First-principles data

With PBEsol, we obtain for germanium replacing cobalt in beta-AlCo (1/16 substitution) a DOS within ~0.4 eV of EF of 0.545 states/eV per atom, a spin polarization around the Fermi energy of 2.53 %, a net magnetic moment of the simulation cell (spin only) of 0.957 Bohr magnetons and a maximum spin magnetic moment on a single atom of 0.111 Bohr magnetons.
Calculations on tellurium replacing iodine (site 1 of 2) in RbKPb2I6 (rubidium potassium lead iodide) (#146) (1/18 substitution) with PBEsol (remark: doubtful: the moment doesn't fit the electron count, so bands are partly filled on this k-mesh) yield a calculated widest gap in the density of states around EF of 1.657 eV and a calculated E_LUMO − E_HOMO of 0.000 eV.
Calculations on a (11-20) slab of Ir-Rh-Pt compound IrRh2Pt (#166) (thickness t = 6.8 Å) with HSE06 yield a calculated band gap Eg of 0.00 eV.
With r2SCAN, we obtain for the Cu-Ag-Sn compound CuAgSn8 (#21) a K0 of 56 GPa.
Calculations on P substituting for Ge (site 5 of 6) in Ge6C (C2/m) (1 in 24) with r2SCAN yield a cell length a of 16.40 Å, a unit-cell edge length b of 3.838 Å, a cell length c of 9.274 Å, a doped-site bond distance d_avg, averaged over the 4 nearest neighbours of 2.380 Å and a change in cell volume per atom of -0.363 %.
With HSE06, we obtain for HgCd4S2Se3 (#8) a calculated band gap Eg of 1.34 eV.
Calculations on a neutral vacant titanium site in TiBiAl2O6 (titanium bismuth aluminum oxide) (#146) (40-site supercell, all Δμ = 0 relative to the elemental phases) with BEEF-vdW (remark: doubtful: it includes the strain energy of another functional's geometry) yield an E_f of 1.53 eV.
With HSE12s, we obtain for a (100) slab of Co-Pt-Ni compound Co2Pt2Ni3 (#12) (thickness t = 12.0 Å) (remark: doubtful: the run may have ended in a false, metastable or unconverged electronic or spin state) a maximum spin magnetic moment on a single atom of 2.611 Bohr magnetons.
Calculations on Bi substituting for Ge in ZnGeAs2 (P-4m2) (1 in 8) with HSE06 yield a DOS within ~0.4 eV of EF of 0.094 states/eV per atom.
With HSE06+D3(BJ), we obtain for iodine replacing selenium (site 4 of 4) in Ga2InTeSe2 (#1) (1/12 substitution) (remark: doubtful) an energy of substitution of 1.41 eV.
Calculations on the (001) surface of SrMg2Rh (Cmcm) (16.0 Å film) with LDA yield a DOS within ~0.2 eV of EF of 0.495 states/eV per atom.
Calculations on a (010) slab of V4Ni2P3 (vanadium nickel phosphide) (#38) (thickness t = 15.7 Å) with HSE06 yield a DOS within ~0.2 eV of EF of 0.366 states/eV per atom.
With rev-vdW-DF2, we obtain for a (110) film of Y2CuGa (about 7 Å thick, with Au for the outermost Ga) a DOS within ~0.2 eV of EF of 0.821 states/eV per atom.
With r2SCAN, we obtain for MgRuCoGe (F-43m) a DOS within ~0.2 eV of EF of 0.386 states/eV per atom and a mean carrier speed at the Fermi energy of 5.949 10⁵ m/s.
Calculations on a (100) slab of BaNd2CoO5 (barium neodymium cobalt oxide) (#71) (thickness t = 3.7 Å) with PBEsol+SOC yield a specific surface energy of 0.91 J m-2.
Calculations on Fe (Fm-3m) with LDA yield a DOS within ~0.4 eV of EF of 1.634 states/eV per atom.